DFT results

* Ca8Nb7O32Sb (P1): G0W0 with spin-orbit coupling theoretical bandgap energy 5.36 eV
* Br5InSn2 (I4/mcm): r²SCAN volume per atom 32.2 A^3/atom
* ordered Sn0.5Ge0.5O2 (I41md): HSE theoretical bandgap energy 3.01 eV
* O11Sr4Zr4 (Pm), F interstitial: r²SCAN (remark: may include the filling of a band, for that concentration alone, with the framework broken) E_b of one added F atom 6.01 eV
* ordered YTe0.2Se0.8 (C2/m): r²SCAN volume per atom 24.9 A^3/atom
* Mn3WO6 (R-3): r2SCAN+U minimum optical phonon frequency at q = 0 75 1/cm
* Eu4In2N(001) surface (I41/amd): r²SCAN work function 3.02 eV
* BiCaZr(001) surface (I4/mmm): r2SCAN+rVV10 γ_surf 0.54 J m-2
* Dy3InSe2(103) surface (Immm): r2SCAN+rVV10 work function 3.46 eV
* Si2BP (I212121), (010) surface: r²SCAN VBM depth below vacuum 5.24 eV
* C16Co15O48Pb (R-3): r2SCAN+U max. atomic moment 2.66 μB, magnetisation μ_0M 0.05 T, lowest energy among non-FM spin configurations, referenced to FM -6 meV per magnetic atom
* LaY31Ag32 (Im-3m): r²SCAN bulk modulus B_0 72 GPa